* Ta3V2CN4 (P-6m2), Zr substituting for Ta (site 1 of 2), 1 in 12: HSE06 density of states within about 0.4 eV of the Fermi level 0.333 states/eV per atom
* Pt6NbTi (P4/mmm): r²SCAN lattice constant a 3.948 Å, lattice constant c 7.912 Å, density 17.65 g/cm³, mean distance to the nearest neighbour 2.787 Å, mean distance from Nb to its 12 nearest neighbours 2.800 Å
* (110) Ga5PtRh4 surface (P4/mmm), t_film = 8.3 Å: GAM work function 4.55 eV
* Al5Ag3 (P4mm), Cd(Al) defect (site 5 of 5), 1 out of 20: r2SCAN+rVV10 density of states within about 0.4 eV of the Fermi level 0.261 states/eV per atom
* HgIn4Te3 (P2/c), V(In)× defect (next to 1 Hg and 5 Te), supercell size: 32 atoms: LDA density of states within about 0.4 eV of the Fermi level 0.389 states/eV per atom
* Cd7MgSe3Te5 (Cm), V(Cd)× defect (site 2 of 5), supercell size: 32 atoms: r²SCAN mean outward shift of the defect site's first shell of neighbours -0.177 Å, largest shift of a host atom 0.343 Å
* AuCu4Mg2Zn2 (Imm2): SevenNet-l3i5 (machine-learned potential) bulk modulus 94 GPa
* (10-10) Bi4Pt3Te2 surface (P31m), t_film = 18.3 Å: PBEsol density of states within about 0.2 eV of the Fermi level 0.462 states/eV per atom
* In2GaN3 (P-4m2), neutral N vacancy (site 1 of 3), 48-atom cell: PBEsol computed widest gap near the Fermi level 0.633 eV, computed gap between filled and empty levels 0.000 eV
* VMgI4 (R-3m), Sc(Mg) defect, 1 out of 4: r2SCAN+rVV10 substitution energy 0.06 eV
* Ni2Pd2Ca3SrAs8 (Cm): r²SCAN density of states within about 0.4 eV of the Fermi level 0.364 states/eV per atom, energy of mixing from Sr2PdNiAs4 and Ca2PdNiAs4 in the Amm2 structure 6.414 meV/atom
* CaLa4Au5 (P4/mmm): HSE06 (remark: doubtful: it includes the strain energy of another functional's geometry) energy of formation -0.78 eV/atom
* Pb3SSeTe (C2/m): r²SCAN computed smallest direct gap 0.662 eV
* Zn7MgSSe7 (Cm), Mg(i)× defect, 32-atom supercell, referenced to the pure elements: r²SCAN (remark: doubtful: it includes the strain energy of another functional's geometry) defect formation energy 2.04 eV
* PdNb, slab model of the (100) surface, slab thickness of about 9 Å, indexed in the ordered cell, Nb atoms nearest the surface replaced with Hf: v2-sregTM computed band gap 0.00 eV
* Ca6O5F (C2/m), (010) surface, 5.1 Å film: HISS computed band gap 0.00 eV
* Sn2Pb3S4Se (C2), Ge(Pb) defect (site 3 of 3), 1 out of 15: HSE06 (remark: doubtful: it includes the strain energy of another functional's geometry) substitution energy 0.76 eV
* BaPd3Ga2 (P6/mmm), neutral Ga vacancy, 36-atom cell, from the pure elements: HSE06 (remark: doubtful: it includes the strain energy of another functional's geometry) defect formation energy 1.75 eV
* (110) CuNi2 surface (C2/c), t_film = 10.7 Å: PET-OMat-S (machine-learned potential) surface energy 2.11 J/m2
* CaTeO4 (I41/a), V(O)× defect, supercell size: 24 atoms: r²SCAN mean outward shift of the defect site's first shell of neighbours -0.205 Å, largest shift of a host atom 0.279 Å
* SnRhZr6 (Pm-3), Pt(Rh) defect, 1 out of 4: PET-OMat-S (machine-learned potential) substitution energy -1.08 eV
* (001) Pb5S4Se surface (I4/m), t_film = 11.9 Å: HSE12 computed band gap 2.43 eV
* (001) CaBaSb surface (P4/nmm), t_film = 17.6 Å: HSE06 work function 2.21 eV
* In3PSb2 (P-3m1): PET-MAD-S 1.6 (machine-learned potential) (remark: without LO-TO splitting) top optical phonon 181 cm-1